First-principles data

formula; symmetry; case; method; atomic volume [Å3/atom]
GeSi2N4; R3m; +1.2% uniaxial strain along [1-100]; GFN1-xTB (tight binding); 9.5